1. MgTi₂Nb in P4/mmm, no. 123, (110) face, 4.7 Å film: r²SCAN mean nearest-neighbor separation 2.633 Å, film thickness measured between the outermost atomic centers 3.718 Å, shortest interatomic contact 2.528 Å
2. MgScCu₂Ga₂ in P3̄m1, no. 164: r2SCAN+D3(BJ) ΔH_f -0.4 eV/atom
3. Sr3Pd3Si in P-1, neutral Sr vacancy (next to 5 Pd and 3 Si), 28-atom cell: HSE06 average DOS within approximately ±0.4 eV of the Fermi level 0.368 states/eV per atom
4. delta-Pd₂Al₃, Sb replacing Pd, 1 in 12: r2SCAN+SOC average DOS within approximately ±0.4 eV of the Fermi level 0.200 states/eV per atom
5. InGaZnO₄ in R3m, no. 160, Mg replacing Ga, 1 in 4: GGA-PBEsol substitutional energy 0.1 eV
6. LiCdPSe₄ in I4̄, no. 82, (100) face, 12.4 Å film: LDA (remark: doubtful: it includes the strain energy of another functional's geometry) surface energy σ 0.3 J/m2
7. Pt2S3Se in P2/m, sheet, 2 layers: r2SCAN+D3(BJ) calculated E_g^dir 1.253 eV
8. YIn₇P₈ in P4/mmm, no. 123, far pair: r2SCAN+SOC average DOS within approximately ±0.4 eV of the Fermi level 0.434 states/eV per atom
9. Ti₂Ni in I4/mmm, no. 139, (100) face, 13.4 Å film: LDA (remark: doubtful: it includes the strain energy of another functional's geometry) surface energy σ 2.7 J/m2
10. Pb₅SnSeS₅ in Pm, no. 6: PET-OMat-S (machine-learned potential) polycrystalline shear wave velocity 1.767 km s⁻¹, Θ_D (elastic) 194.7 K
11. Fe₄GaAl₃ in Pmmm, no. 47: GGA-PBEsol lattice constant a 2.853 Å, lattice parameter b 4.020 Å, c-axis length 8.045 Å
12. Ti3Ge in Cmcm, (010) surface, 9.1 Å film: GGA-PBEsol work function φ 4.5 eV